DFT results

[PET-OMat-S (machine-learned potential)] Cd3S2Se [#156], neutral missing S atom (v_S) (site 1 of 2), 54-atom simulation cell, with respect to the elemental phases: formation energy E_f = 2.71 eV
[PBEsol] LiMg2Sn [#8]: average DOS within approximately ±0.2 eV of the Fermi level = 0.307 states/eV per atom, average v_F = 9.755 10⁵ m/s
[PBE] PdNiBiSb [P3m1]: cell parameter a = 4.133 Å, c lattice constant = 5.537 Å, theoretical density = 10.05 g cm⁻³, average nearest-neighbour interatomic distance = 2.685 Å, minimum interatomic distance = 2.670 Å
[PBE] tetragonal Nb5Ge3, substitutional Bi on the Ge site (Bi_Ge) (9-fold site), with 8.33% bismuth: cell parameter a = 6.751 Å, c lattice constant = 12.14 Å, ⟨d_NN⟩ (dopant site, 9-fold coordination) = 2.812 Å, ΔV_atom/V_atom = 2.165 %